First-principles data

Calculations on a zero-bias junction of FE Hf0.5Zr0.5O2(001) (Pca2_1) with Ta-terminated TaN(111) on both sides (8 cation planes thick, ordered alloy, rock-salt TaN strained to fit the film, abrupt single-domain model, polarization counted from cubic fluorite, with 1/2 O removed and 1/2 N added for each outermost cation at its top interface, polarized away from the top interface) with PBEsol with a finer k-mesh on r2SCAN+rVV10 geometries (remark: the same calculation in HSE06 missed its lab check; an electrode reconstructed) yield an electron barrier height for polarization directed away from the interface of 1.15 eV, an electron barrier Φ_e at the interface with positive bound polarization charge of 1.58 eV, a Φ_p (P pointing away from the interface) of 2.90 eV and a hole Schottky barrier height with polarization pointing toward the interface of 2.47 eV. With r2SCAN+rVV10//rev-vdW-DF2, we obtain for *CH3CH2I → *C2H5 + *I on CO*-precovered Ir(111), 7.8 CO* nm⁻² (1.03 nm² cell) (remark: the same calculation in rev-vdW-DF2 missed its lab check on clean surfaces' barriers; the barrier may be too high, as the path starts above the reactants' lowest state; the layer rearranges into a higher form than its reference, and a lower one may exist; further bonds break past the saddle) a transition-state destabilisation relative to the clean surface, both energies referenced to the gas (positive = less stable) of 0.89 eV. Calculations on a silver dopant on a gallium site in β-gallium oxide in C2/m (charge 0, spin 1, on the Ga site with 6 O at a mean 2.00 Å, about Cs symmetry, nucleus: Ga with 4 O at 1.83 to 1.86 Å, 3.36 Å from the atom with the most spin, mean of 2 alike) with PBEsol on HSE06 geometries (remark: the isotropic part lacks core polarization) yield an isotropic hf interaction constant a of ⁶⁹Ga of -5.21 MHz and a ⁶⁹Ga anisotropic hyperfine parameter b (A∥ = a + 2b) of 1.26 MHz. With r2SCAN+rVV10, we obtain for Ga-doped antipolar orthorhombic Pbca ZrO2 with 6.25% Ga on the cation sites and 1.56% charge-compensating O vacancies on the O sites (clamped to the polar phase's (111) plane at 0% biaxial strain, in its own lowest orientation, one quasi-random Zr30Ga2O63 cell) a volume per cation site of 33.46 Å^3 and an average biaxial film stress σ_f (compressive negative) of 0.2 GPa.